Simulation summary

- As2Ga2Se3Te3 in P2/m, #10, +1% uniaxial strain along [010], other dimensions held: DFT-r2SCAN average nearest-neighbor distance ⟨dNN⟩ 2.671 angstrom, minimum first-shell distance around Te 2.714 angstrom, d_max from Te to its first coordination shell 2.919 angstrom
- Nb11W in Immm, +1.5% uniaxial strain along [010], other dimensions held: DFT-r2SCAN average nearest-neighbor distance ⟨dNN⟩ 2.834 angstrom, minimum first-shell distance around W 2.826 angstrom, d_max from W to its first coordination shell 2.828 angstrom
- Ca3Mg in Cmcm, #63, +1.5% uniaxial strain along [001], other dimensions held: DFT-r2SCAN average nearest-neighbor distance ⟨dNN⟩ 3.452 angstrom, minimum first-shell distance around Ca 3.447 angstrom, d_max from Ca to its first coordination shell 4.318 angstrom
- HfTaF6 in Fm-3m, on the lattice of HfVF6: DFT-r2SCAN (remark: doubtful: a missing or small moment may come from starting with too little spin, or none) average nearest-neighbor distance ⟨dNN⟩ 2.010 angstrom, average of the 6 shortest interatomic distances from the Ta site 2.049 angstrom
- AgCNi2Ru in P4/mmm, #123, on the lattice of MgRuNi2C: DFT-r2SCAN average nearest-neighbor distance ⟨dNN⟩ 2.078 angstrom, average of the 12 shortest interatomic distances from the Ag site 2.732 angstrom
- Hg2S7Zn5 in I-4m2, #119, -3% biaxial strain in the (001) plane, other dimensions held: DFT-HSE06 average nearest-neighbor distance ⟨dNN⟩ 2.350 angstrom, minimum first-shell distance around S 2.306 angstrom, d_max from S to its first coordination shell 2.498 angstrom
- BrI5Tl2V in I4mm, #107, on the lattice of Cs2VI5Br: DFT-r2SCAN average nearest-neighbor distance ⟨dNN⟩ 2.848 angstrom, average of the 12 shortest interatomic distances from the Tl site 4.118 angstrom
- AlFeRe in I4mm, #107, on the lattice of MnFeAl: DFT-PBEsol average nearest-neighbor distance ⟨dNN⟩ 2.377 angstrom, average of the 12 shortest interatomic distances from the Re site 2.559 angstrom
- SnSe, sheet, +6% biaxial strain in its plane: DFT-PBEsol average nearest-neighbor distance ⟨dNN⟩ 2.673 angstrom, thickness excluding van der Waals radii 2.675 angstrom, minimum first-shell distance around Se 2.673 angstrom, d_max from Se to its first coordination shell 3.472 angstrom
- La4P2SbTe in P2/m, #10, on the lattice of La4SbP2Se: DFT-r2SCAN average nearest-neighbor distance ⟨dNN⟩ 3.045 angstrom, average of the 6 shortest interatomic distances from the Te site 3.222 angstrom
- AsCaMgPSr in Cmc21, #36, +3.6% biaxial strain in the (100) plane, other dimensions held: DFT-HSE06 average nearest-neighbor distance ⟨dNN⟩ 2.803 angstrom, minimum first-shell distance around Mg 2.581 angstrom, d_max from Mg to its first coordination shell 2.823 angstrom
- L12 AuCu3 in Pm-3m, #221, +3.6% shear strain between [001] and [110]: DFT-r2SCAN average nearest-neighbor distance ⟨dNN⟩ 2.609 angstrom, minimum first-shell distance around Cu 2.609 angstrom, d_max from Cu to its first coordination shell 2.676 angstrom
- CaCoPd2Ga4 in R-3m, on the lattice of CaCoNi2Ga4: DFT-PBEsol average nearest-neighbor distance ⟨dNN⟩ 2.504 angstrom, average of the 10 shortest interatomic distances from the Pd site 2.632 angstrom
- ScTiP2 in R-3m, on the lattice of ScHfP2: DFT-PBEsol average nearest-neighbor distance ⟨dNN⟩ 2.579 angstrom, average of the 6 shortest interatomic distances from the Ti site 2.552 angstrom
- Zn2Fe3Ge in R-3m, on the lattice of Mg2Fe3Ge: DFT-PBEsol average nearest-neighbor distance ⟨dNN⟩ 2.560 angstrom, average of the 16 shortest interatomic distances from the Zn site 2.904 angstrom
- AgAu4Ca2Sn3 in P-4m2, #115, on the lattice of Sr2Au4AgSn3: DFT-PBEsol average nearest-neighbor distance ⟨dNN⟩ 2.851 angstrom, average of the 16 shortest interatomic distances from the Ca site 3.581 angstrom
- AuGeSm in Cmc21, #36, -3% biaxial strain in the (0001) plane, other dimensions held: DFT-PBEsol average nearest-neighbor distance ⟨dNN⟩ 2.679 angstrom, minimum first-shell distance around Au 2.509 angstrom, d_max from Au to its first coordination shell 2.512 angstrom
- PtS6SnTi in P3m1, #156, +1.6% biaxial strain in the (0001) plane, other dimensions held: r2SCAN+rVV10 average nearest-neighbor distance ⟨dNN⟩ 2.476 angstrom, minimum first-shell distance around S 2.403 angstrom, d_max from S to its first coordination shell 2.558 angstrom
- Au3CrNi4 in I4/mmm, #139, on the lattice of CrPt4Au3: DFT-PBEsol average nearest-neighbor distance ⟨dNN⟩ 2.746 angstrom, average of the 12 shortest interatomic distances from the Ni site 2.796 angstrom
- BiLiMgPt in F-43m, #216, on the lattice of LiMgPtSb: DFT-r2SCAN average nearest-neighbor distance ⟨dNN⟩ 2.806 angstrom, average of the 8 shortest interatomic distances from the Bi site 2.806 angstrom
- AgNi2IO6 in R3, +2% biaxial strain in the (0001) plane, other dimensions held: DFT-HSE06 (remark: not the ground state) average nearest-neighbor distance ⟨dNN⟩ 1.972 angstrom, minimum first-shell distance around Ni 2.043 angstrom, d_max from Ni to its first coordination shell 2.241 angstrom
- Ir3O8Ru in Immm, #71, -3% biaxial strain in the (100) plane, other dimensions held: DFT-r2SCAN average nearest-neighbor distance ⟨dNN⟩ 1.914 angstrom, minimum first-shell distance around Ir 1.915 angstrom, d_max from Ir to its first coordination shell 1.974 angstrom
- AlGa2PTe3 in Cm, #8, on the lattice of Ga2AlPSe3: DFT-r2SCAN average nearest-neighbor distance ⟨dNN⟩ 2.394 angstrom, average distance from the Te site to its first coordination shell 2.538 angstrom
- HfTiPd2Ge4 in P4mm, on the lattice of HfTiNi2Ge4: DFT-r2SCAN average nearest-neighbor distance ⟨dNN⟩ 2.611 angstrom, average of the 12 shortest interatomic distances from the Pd site 2.718 angstrom